## Al-doped anatase TiO2 with 2 Al substituting for Ti and 1 oxygen vacancy per 8 formula units, one quasi-random cell, stress-free, space group P-1, the ideal anatase cell's axes a ≤ b
GGA-PBEsol results
remark: the same calculation in r2SCAN+rVV10 missed its lab check; the anatase cell is partly reconstructed
soft-mode frequency along the a axis: 355 cm⁻¹
soft-mode wavenumber along b: 66 cm⁻¹
soft TO mode frequency for E ∥ c: 66 cm⁻¹
soft-mode fraction of the ionic dielectric constant along a: 0.11
b-axis soft-mode contribution normalized to the b-axis ionic dielectric constant: 0.16
relative weight of the soft mode in the phonon part of the permittivity (E ∥ c): 0.12

## perovskite-type SrTiO3 in which lanthanum replaces 1 of the strontium atoms and gallium replaces 1 of the titanium atoms in 8 formula units, one quasi-random cell, stress-free, space group P1, pseudocubic axes a ≤ b ≤ c
r2SCAN+rVV10 results
remark: this method missed its lab check; functionals disagree on how polar it is; the cell is polar, so this may be a frozen ferroelectric's response; its symmetry isn't settled; omits the quantum motion that keeps real SrTiO3 non-polar
soft-mode frequency along the a axis: 75 cm⁻¹
soft-mode wavenumber along b: 38 cm⁻¹
soft TO mode frequency for E ∥ c: 38 cm⁻¹
soft-mode fraction of the ionic dielectric constant along a: 0.12
b-axis soft-mode contribution normalized to the b-axis ionic dielectric constant: 0.17
relative weight of the soft mode in the phonon part of the permittivity (E ∥ c): 0.20

## BaSnO3 with the perovskite structure, (001) film at -3% biaxial strain, space group I4/mcm, pseudocubic axes a ≤ b
r2SCAN+rVV10 results
remark: this method missed its lab check; r2SCAN+rVV10 missed a lab check of how strain shifts anatase's soft mode
soft-mode frequency along the a axis: 149 cm⁻¹
soft-mode wavenumber along b: 149 cm⁻¹
soft TO mode frequency for E ∥ c: 221 cm⁻¹
soft-mode fraction of the ionic dielectric constant along a: 0.23
b-axis soft-mode contribution normalized to the b-axis ionic dielectric constant: 0.23
relative weight of the soft mode in the phonon part of the permittivity (E ∥ c): 0.84

## (111)-oriented SrTiO3/CaHfO3 perovskite superlattice, 3 and 1 cation planes in turn, stress-free, space group R3, pseudocubic axes a ≤ b ≤ c
GGA-PBEsol results
remark: the same calculation in r2SCAN+rVV10 missed its lab check; the cell is polar, so this may be a frozen ferroelectric's response; omits the quantum motion that keeps real SrTiO3 non-polar
soft-mode frequency along the a axis: 165 cm⁻¹
soft-mode wavenumber along b: 165 cm⁻¹
soft TO mode frequency for E ∥ c: 166 cm⁻¹
soft-mode fraction of the ionic dielectric constant along a: 0.13
b-axis soft-mode contribution normalized to the b-axis ionic dielectric constant: 0.38
relative weight of the soft mode in the phonon part of the permittivity (E ∥ c): 0.30

## (111)-oriented rock-salt MgO/CaO superlattice, 1 and 1 cation planes in turn, stress-free, space group R-3m, pseudocubic axes a ≤ b ≤ c
GGA-PBEsol results
remark: the same calculation in r2SCAN+rVV10 missed its lab check
soft-mode frequency along the a axis: 316 cm⁻¹
soft-mode wavenumber along b: 316 cm⁻¹
soft TO mode frequency for E ∥ c: 316 cm⁻¹
soft-mode fraction of the ionic dielectric constant along a: 0.66
b-axis soft-mode contribution normalized to the b-axis ionic dielectric constant: 0.66
relative weight of the soft mode in the phonon part of the permittivity (E ∥ c): 0.66

## rutile TiO2 with 1 Ge for Ti in 8 formula units, (001) film at 0% biaxial strain, space group C2/m, the ideal rutile cell's axes a ≤ b
r2SCAN+rVV10 results
remark: this method missed its lab check; r2SCAN+rVV10 missed a lab check of how strain shifts anatase's soft mode; undoped rutile TiO2 comes out much too soft
soft-mode frequency along the a axis: 82 cm⁻¹
soft-mode wavenumber along b: 82 cm⁻¹
soft TO mode frequency for E ∥ c: 108 cm⁻¹
soft-mode fraction of the ionic dielectric constant along a: 0.23
b-axis soft-mode contribution normalized to the b-axis ionic dielectric constant: 0.23
relative weight of the soft mode in the phonon part of the permittivity (E ∥ c): 0.45

## (111)-oriented SrTiO3/BaZrO3 perovskite superlattice, 3 and 1 cation planes in turn, stress-free, space group P1, pseudocubic axes a ≤ b ≤ c
GGA-PBEsol results
remark: the same calculation in r2SCAN+rVV10 missed its lab check; functionals disagree on how polar it is; the cell is polar, so this may be a frozen ferroelectric's response; its symmetry isn't settled; omits the quantum motion that keeps real SrTiO3 non-polar
soft-mode frequency along the a axis: 32 cm⁻¹
soft-mode wavenumber along b: 28 cm⁻¹
soft TO mode frequency for E ∥ c: 28 cm⁻¹
soft-mode fraction of the ionic dielectric constant along a: 0.23
b-axis soft-mode contribution normalized to the b-axis ionic dielectric constant: 0.11
relative weight of the soft mode in the phonon part of the permittivity (E ∥ c): 0.37

## Y-substituted SrTiO3 perovskite (2 Y replacing Sr, 1 Sr vacancy, 4-f.u. cell), lowest arrangement found, stress-free, space group Pm, pseudocubic axes a ≤ b ≤ c
LDA results
remark: the same calculation in r2SCAN+rVV10 missed its lab check; the cell is polar, so this may be a frozen ferroelectric's response; omits the quantum motion that keeps real SrTiO3 non-polar
soft-mode frequency along the a axis: 108 cm⁻¹
soft-mode wavenumber along b: 272 cm⁻¹
soft TO mode frequency for E ∥ c: 140 cm⁻¹
soft-mode fraction of the ionic dielectric constant along a: 0.13
b-axis soft-mode contribution normalized to the b-axis ionic dielectric constant: 0.27
relative weight of the soft mode in the phonon part of the permittivity (E ∥ c): 0.28

## superlattice of alternating rutile TiO2 and ZrO2 layers in the (001) orientation, 7 and 1 cation planes in turn, stress-free, space group Pmna, the ideal rutile cell's axes a ≤ b
LDA results
remark: the same calculation in r2SCAN+rVV10 missed its lab check; one mode may be slightly unstable; undoped rutile TiO2 comes out much too soft
soft-mode frequency along the a axis: 55 cm⁻¹
soft-mode wavenumber along b: 55 cm⁻¹
soft TO mode frequency for E ∥ c: 81 cm⁻¹
soft-mode fraction of the ionic dielectric constant along a: 0.22
b-axis soft-mode contribution normalized to the b-axis ionic dielectric constant: 0.22
relative weight of the soft mode in the phonon part of the permittivity (E ∥ c): 0.47

## rutile TiO2 codoped with 1 Bi_Ti and 1 F_O per 8 f.u., lowest arrangement found, stress-free, space group Cm, the ideal rutile cell's axes a ≤ b
GGA-PBEsol results
remark: the same calculation in r2SCAN+rVV10 missed its lab check; undoped rutile TiO2 comes out much too soft
soft-mode frequency along the a axis: 204 cm⁻¹
soft-mode wavenumber along b: 204 cm⁻¹
soft TO mode frequency for E ∥ c: 145 cm⁻¹
soft-mode fraction of the ionic dielectric constant along a: 0.40
b-axis soft-mode contribution normalized to the b-axis ionic dielectric constant: 0.40
relative weight of the soft mode in the phonon part of the permittivity (E ∥ c): 0.11

## rutile TiO2 with 1 Al for Ti and 1 interstitial H in 8 formula units, lowest arrangement found, stress-free, space group P1, the ideal rutile cell's axes a ≤ b
GGA-PBEsol results
remark: the same calculation in r2SCAN+rVV10 missed its lab check; undoped rutile TiO2 comes out much too soft
soft-mode frequency along the a axis: 74 cm⁻¹
soft-mode wavenumber along b: 97 cm⁻¹
soft TO mode frequency for E ∥ c: 94 cm⁻¹
soft-mode fraction of the ionic dielectric constant along a: 0.11
b-axis soft-mode contribution normalized to the b-axis ionic dielectric constant: 0.32
relative weight of the soft mode in the phonon part of the permittivity (E ∥ c): 0.65

## CaHfO3 with the perovskite structure, stress-free, space group Pnma, pseudocubic axes a ≤ b ≤ c
LDA results
remark: the same calculation in r2SCAN+rVV10 missed its lab check
soft-mode frequency along the a axis: 86 cm⁻¹
soft-mode wavenumber along b: 186 cm⁻¹
soft TO mode frequency for E ∥ c: 186 cm⁻¹
soft-mode fraction of the ionic dielectric constant along a: 0.29
b-axis soft-mode contribution normalized to the b-axis ionic dielectric constant: 0.27
relative weight of the soft mode in the phonon part of the permittivity (E ∥ c): 0.27